Relaxed structures from a DFT study of RhH(CO)4 adsorbed on Rh(111) precovered with 7.9 CO per nm²

They can include metastable forms and reference structures, such as a clean host or a free molecule. Learned potentials proposed many of the starting structures, and made any amorphous part.

A slab (C12HO12Rh65), relaxed in rev-vdW-DF2 with the first 32 atoms held:
90
Lattice="10.7803 0 0 -5.3901 9.336 0 0 0 25" pbc="T T F"
Rh 0 1.556 6
Rh 2.695 1.556 6
Rh 5.39 1.556 6
Rh 8.085 1.556 6
Rh -1.347 3.89 6
Rh 1.347 3.89 6
Rh 4.043 3.89 6
Rh 6.738 3.89 6
Rh -2.695 6.224 6
Rh 0 6.224 6
Rh 2.695 6.224 6
Rh 5.39 6.224 6
Rh -4.043 8.558 6
Rh -1.348 8.558 6
Rh 1.348 8.558 6
Rh 4.043 8.558 6
Rh 1.347 0.778 8.2
Rh 4.043 0.778 8.2
Rh 6.738 0.778 8.2
Rh 9.433 0.778 8.2
Rh 0 3.112 8.2
Rh 2.695 3.112 8.2
Rh 5.39 3.112 8.2
Rh 8.085 3.112 8.2
Rh -1.347 5.446 8.2
Rh 1.347 5.446 8.2
Rh 4.043 5.446 8.2
Rh 6.738 5.446 8.2
Rh -2.695 7.78 8.2
Rh 0 7.78 8.2
Rh 2.695 7.78 8.2
Rh 5.39 7.78 8.2
Rh 0.002 0.004 10.382
Rh 2.687 -0.001 10.353
Rh 5.386 0 10.374
Rh 8.076 0.007 10.352
Rh -1.337 2.331 10.366
Rh 1.339 2.33 10.373
Rh 4.04 2.339 10.375
Rh 6.739 2.335 10.365
Rh -0.019 4.674 10.355
Rh 2.695 4.671 10.379
Rh 5.389 4.673 10.381
Rh 8.074 4.666 10.393
Rh -4.042 7.001 10.38
Rh -1.357 7.001 10.379
Rh 1.36 6.992 10.376
Rh 4.049 6.997 10.38
Rh 5.395 1.575 12.549
Rh 8.082 1.536 12.563
Rh 2.698 1.554 12.617
Rh -1.322 3.903 12.569
Rh 1.359 3.888 12.629
Rh 0.009 6.245 12.639
Rh 5.396 6.227 12.596
Rh 4.044 8.547 12.642
Rh -1.342 8.568 12.641
Rh 1.334 8.554 12.634
Rh -0.03 1.573 12.666
Rh 4.063 3.871 12.655
Rh 6.786 3.853 12.695
Rh -2.711 6.195 12.668
Rh 2.732 6.205 12.672
Rh -4.04 8.556 12.651
C 8.045 0.029 14.024
C 2.643 3.13 14.023
C 0.026 4.715 14.03
C 2.71 0.042 14.068
C -0.008 7.84 14.093
C 5.381 7.835 14.064
H 5.306 1.391 14.241
C -0.073 1.604 14.518
C 7.235 3.348 14.55
C 2.704 6.233 14.518
C -2.738 6.252 14.513
Rh 5.286 2.99 14.981
O 2.72 0.059 15.25
O 8.035 0.124 15.204
O 2.701 3.094 15.221
O -0.034 4.675 15.209
O 5.37 7.751 15.243
O 8.143 3.295 15.303
O -0.007 7.845 15.272
O -0.072 1.604 15.665
O -2.746 6.299 15.661
O 2.657 6.26 15.666
C 5.2 4.52 16.151
C 5.501 1.812 16.482
O 5.217 5.324 16.96
O 5.629 1.113 17.373

A slab (C12HO12Rh65), relaxed in rev-vdW-DF2 with the first 32 atoms held:
90
Lattice="10.7803 0 0 -5.3901 9.336 0 0 0 25" pbc="T T F"
Rh 0 1.556 6
Rh 2.695 1.556 6
Rh 5.39 1.556 6
Rh 8.085 1.556 6
Rh -1.347 3.89 6
Rh 1.347 3.89 6
Rh 4.043 3.89 6
Rh 6.738 3.89 6
Rh -2.695 6.224 6
Rh 0 6.224 6
Rh 2.695 6.224 6
Rh 5.39 6.224 6
Rh -4.043 8.558 6
Rh -1.348 8.558 6
Rh 1.348 8.558 6
Rh 4.043 8.558 6
Rh 1.347 0.778 8.2
Rh 4.043 0.778 8.2
Rh 6.738 0.778 8.2
Rh 9.433 0.778 8.2
Rh 0 3.112 8.2
Rh 2.695 3.112 8.2
Rh 5.39 3.112 8.2
Rh 8.085 3.112 8.2
Rh -1.347 5.446 8.2
Rh 1.347 5.446 8.2
Rh 4.043 5.446 8.2
Rh 6.738 5.446 8.2
Rh -2.695 7.78 8.2
Rh 0 7.78 8.2
Rh 2.695 7.78 8.2
Rh 5.39 7.78 8.2
Rh 6.732 2.337 10.341
Rh 2.693 0.001 10.366
Rh 8.077 -0.001 10.369
Rh 10.777 0.002 10.367
Rh -1.351 2.341 10.369
Rh 4.04 2.345 10.368
Rh 1.34 2.351 10.358
Rh -2.691 4.665 10.369
Rh 0.002 4.673 10.415
Rh 2.686 4.673 10.418
Rh 5.379 4.664 10.368
Rh -1.34 6.997 10.36
Rh 1.343 6.997 10.415
Rh 4.024 7 10.358
Rh 6.736 7.003 10.366
Rh 0.004 9.334 10.369
Rh -0.017 1.535 12.562
Rh 2.707 1.535 12.555
Rh 5.386 1.56 12.624
Rh 8.081 1.558 12.627
Rh 6.732 3.89 12.624
Rh -2.731 6.228 12.563
Rh 5.414 6.223 12.555
Rh -1.369 8.586 12.563
Rh 4.052 8.583 12.562
Rh 1.347 3.743 12.704
Rh -1.354 3.891 12.68
Rh 4.04 3.891 12.69
Rh -0.138 6.303 12.7
Rh 2.822 6.298 12.705
Rh -4.05 8.562 12.69
Rh 1.344 8.562 12.68
H 1.338 5.451 13.126
C 3.997 0.757 14.012
C 9.463 0.76 14.011
C 6.736 2.334 14.05
C 6.733 5.496 14.012
C -1.51 3.807 14.519
C 4.186 3.806 14.529
C -4.055 8.563 14.54
C 1.339 8.74 14.519
C -0.466 6.493 14.649
C 1.336 3.359 14.651
C 3.149 6.498 14.652
Rh 1.34 5.449 14.957
O 3.942 0.735 15.192
O 9.512 0.732 15.191
O 6.732 2.337 15.23
O 6.724 5.553 15.192
O 1.338 2.515 15.463
O -1.197 6.915 15.46
O 3.88 6.917 15.464
O -1.616 3.748 15.663
O 4.292 3.745 15.672
O -4.052 8.56 15.687
O 1.338 8.861 15.662
C 1.334 5.453 16.86
O 1.332 5.456 18.005

A slab (C12HO12Rh65), relaxed in rev-vdW-DF2 with the first 32 atoms held:
90
Lattice="10.7803 0 0 -5.3901 9.336 0 0 0 25" pbc="T T F"
Rh 0 1.556 6
Rh 2.695 1.556 6
Rh 5.39 1.556 6
Rh 8.085 1.556 6
Rh -1.347 3.89 6
Rh 1.347 3.89 6
Rh 4.043 3.89 6
Rh 6.738 3.89 6
Rh -2.695 6.224 6
Rh 0 6.224 6
Rh 2.695 6.224 6
Rh 5.39 6.224 6
Rh -4.043 8.558 6
Rh -1.348 8.558 6
Rh 1.348 8.558 6
Rh 4.043 8.558 6
Rh 1.347 0.778 8.2
Rh 4.043 0.778 8.2
Rh 6.738 0.778 8.2
Rh 9.433 0.778 8.2
Rh 0 3.112 8.2
Rh 2.695 3.112 8.2
Rh 5.39 3.112 8.2
Rh 8.085 3.112 8.2
Rh -1.347 5.446 8.2
Rh 1.347 5.446 8.2
Rh 4.043 5.446 8.2
Rh 6.738 5.446 8.2
Rh -2.695 7.78 8.2
Rh 0 7.78 8.2
Rh 2.695 7.78 8.2
Rh 5.39 7.78 8.2
Rh 6.732 2.337 10.341
Rh 2.693 0.001 10.365
Rh 8.076 -0.001 10.368
Rh 10.777 0.002 10.367
Rh -1.352 2.341 10.369
Rh 4.04 2.345 10.367
Rh 1.339 2.351 10.358
Rh -2.691 4.666 10.368
Rh 0.002 4.674 10.415
Rh 2.686 4.673 10.417
Rh 5.379 4.665 10.367
Rh -1.341 6.998 10.36
Rh 1.343 6.998 10.415
Rh 4.023 7 10.358
Rh 6.735 7.003 10.365
Rh 0.004 9.334 10.369
Rh -0.017 1.535 12.562
Rh 2.707 1.536 12.555
Rh 5.386 1.56 12.624
Rh 8.081 1.558 12.627
Rh 6.731 3.891 12.625
Rh -2.732 6.228 12.562
Rh 5.413 6.223 12.554
Rh -1.369 8.588 12.562
Rh 4.052 8.583 12.562
Rh 1.347 3.743 12.704
Rh -1.354 3.891 12.68
Rh 4.039 3.892 12.689
Rh -0.139 6.304 12.7
Rh 2.821 6.298 12.705
Rh -4.051 8.562 12.69
Rh 1.343 8.563 12.68
H 1.336 5.452 13.126
C 3.996 0.758 14.012
C 9.462 0.759 14.011
C 6.731 5.49 14.012
C 6.735 2.335 14.05
C -1.51 3.807 14.518
C 4.184 3.807 14.528
C -4.057 8.564 14.54
C 1.338 8.74 14.519
C -0.472 6.496 14.647
C 1.335 3.362 14.652
C 3.146 6.497 14.653
Rh 1.336 5.452 14.957
O 3.941 0.736 15.192
O 9.511 0.732 15.192
O 6.732 2.337 15.231
O 6.723 5.552 15.192
O 1.336 2.52 15.465
O -1.203 6.918 15.459
O 3.877 6.916 15.466
O -1.616 3.747 15.662
O 4.29 3.746 15.672
O -4.056 8.562 15.687
O 1.337 8.86 15.662
C 1.327 5.455 16.86
O 1.321 5.455 18.004

A slab (C12HO12Rh65), relaxed in rev-vdW-DF2 with the first 32 atoms held:
90
Lattice="10.7803 0 0 -5.3901 9.336 0 0 0 25" pbc="T T F"
Rh 0 1.556 6
Rh 2.695 1.556 6
Rh 5.39 1.556 6
Rh 8.085 1.556 6
Rh -1.347 3.89 6
Rh 1.347 3.89 6
Rh 4.043 3.89 6
Rh 6.738 3.89 6
Rh -2.695 6.224 6
Rh 0 6.224 6
Rh 2.695 6.224 6
Rh 5.39 6.224 6
Rh -4.043 8.558 6
Rh -1.348 8.558 6
Rh 1.348 8.558 6
Rh 4.043 8.558 6
Rh 1.347 0.778 8.2
Rh 4.043 0.778 8.2
Rh 6.738 0.778 8.2
Rh 9.433 0.778 8.2
Rh 0 3.112 8.2
Rh 2.695 3.112 8.2
Rh 5.39 3.112 8.2
Rh 8.085 3.112 8.2
Rh -1.347 5.446 8.2
Rh 1.347 5.446 8.2
Rh 4.043 5.446 8.2
Rh 6.738 5.446 8.2
Rh -2.695 7.78 8.2
Rh 0 7.78 8.2
Rh 2.695 7.78 8.2
Rh 5.39 7.78 8.2
Rh 2.685 4.678 10.34
Rh 8.079 4.666 10.343
Rh 2.692 0.003 10.362
Rh 5.393 0.006 10.361
Rh 8.08 0.011 10.415
Rh 10.761 0.007 10.361
Rh 1.345 2.337 10.371
Rh 4.041 2.338 10.37
Rh 6.746 2.334 10.386
Rh 9.418 2.337 10.386
Rh -0.006 4.674 10.378
Rh 5.389 4.676 10.379
Rh -1.342 6.998 10.36
Rh 1.344 7.014 10.393
Rh 4.042 7.013 10.396
Rh 6.726 6.999 10.359
Rh -4.018 8.551 12.542
Rh -0.003 1.587 12.566
Rh 5.385 1.587 12.571
Rh -1.357 3.889 12.642
Rh 1.343 3.885 12.628
Rh 4.043 3.885 12.624
Rh 6.74 3.889 12.645
Rh -2.7 6.224 12.589
Rh 2.691 6.181 12.559
Rh -1.381 8.554 12.554
Rh 2.691 1.534 12.671
Rh 0.001 6.244 12.671
Rh 5.382 6.243 12.673
Rh 1.224 8.592 12.671
Rh 4.159 8.587 12.699
Rh 8.083 1.546 12.778
H 2.678 7.663 13.496
C 2.693 4.668 14.042
C -2.706 7.755 13.998
C 0.005 3.105 14.05
C 5.365 3.104 14.051
C -2.69 4.738 14.052
C 2.679 1.53 14.522
C 0.021 6.179 14.517
C 5.358 6.176 14.52
C 0.678 9.02 14.723
C 4.687 9.019 14.719
C 8.073 1.64 14.758
Rh 2.675 8.897 14.887
O 0.025 3.036 15.228
O 5.341 3.037 15.229
O 2.696 4.723 15.222
O -2.691 4.835 15.226
O -2.712 7.798 15.176
O -0.289 9.234 15.34
O -5.139 9.232 15.357
O 2.676 1.567 15.668
O 8.072 2.304 15.715
O 0.041 6.131 15.665
O 5.342 6.128 15.668
C 2.675 8.534 16.774
O 2.668 8.275 17.887

A slab (C12HO12Rh65), relaxed in rev-vdW-DF2 with the first 32 atoms held:
90
Lattice="10.7803 0 0 -5.3901 9.336 0 0 0 25" pbc="T T F"
Rh 0 1.556 6
Rh 2.695 1.556 6
Rh 5.39 1.556 6
Rh 8.085 1.556 6
Rh -1.347 3.89 6
Rh 1.347 3.89 6
Rh 4.043 3.89 6
Rh 6.738 3.89 6
Rh -2.695 6.224 6
Rh 0 6.224 6
Rh 2.695 6.224 6
Rh 5.39 6.224 6
Rh -4.043 8.558 6
Rh -1.348 8.558 6
Rh 1.348 8.558 6
Rh 4.043 8.558 6
Rh 1.347 0.778 8.2
Rh 4.043 0.778 8.2
Rh 6.738 0.778 8.2
Rh 9.433 0.778 8.2
Rh 0 3.112 8.2
Rh 2.695 3.112 8.2
Rh 5.39 3.112 8.2
Rh 8.085 3.112 8.2
Rh -1.347 5.446 8.2
Rh 1.347 5.446 8.2
Rh 4.043 5.446 8.2
Rh 6.738 5.446 8.2
Rh -2.695 7.78 8.2
Rh 0 7.78 8.2
Rh 2.695 7.78 8.2
Rh 5.39 7.78 8.2
Rh 2.681 0.001 10.361
Rh 5.383 0.005 10.37
Rh 1.337 2.336 10.354
Rh 4.035 2.34 10.362
Rh 6.731 2.344 10.364
Rh 9.433 2.33 10.368
Rh 0.003 4.673 10.376
Rh 2.707 4.668 10.402
Rh 5.382 4.678 10.372
Rh 8.076 4.671 10.375
Rh -1.353 7 10.371
Rh 1.352 6.995 10.38
Rh 4.041 7.014 10.378
Rh 6.722 7.003 10.367
Rh 2.698 9.332 10.351
Rh 5.385 9.328 10.376
Rh 5.36 1.593 12.547
Rh 0.011 1.56 12.635
Rh 2.699 1.551 12.568
Rh 8.043 1.562 12.592
Rh 1.319 3.877 12.59
Rh -2.726 6.205 12.631
Rh 5.37 6.199 12.588
Rh 1.32 8.559 12.61
Rh -1.367 3.892 12.721
Rh 3.988 3.872 12.718
Rh 6.693 3.857 12.668
Rh -0.041 6.248 12.69
Rh 2.695 6.2 12.654
Rh -4.054 8.55 12.73
Rh -1.346 8.585 12.653
Rh 4.009 8.58 12.661
C 7.92 0.093 14.046
C 8.041 3.034 14.025
C 6.713 6.798 14.042
C 2.889 0.147 14.065
C 10.733 0.063 14.086
C 0.201 2.972 14.095
C -1.405 5.528 14.114
C 0.027 7.928 14.095
H 5.416 1.421 14.242
C 2.862 6.391 14.492
C 3.634 3.512 14.633
Rh 5.541 2.979 15.032
O 7.899 0.105 15.225
O 2.869 0.261 15.239
O 7.987 2.97 15.226
O 6.631 6.777 15.221
O 10.705 0.047 15.262
O 0.173 3.018 15.266
O -1.417 5.533 15.289
O 0.04 7.944 15.272
O 2.772 3.612 15.429
O 2.977 6.521 15.628
C 5.689 4.405 16.342
C 5.218 1.777 16.496
O 5.679 5.066 17.27
O 5.054 1.077 17.379
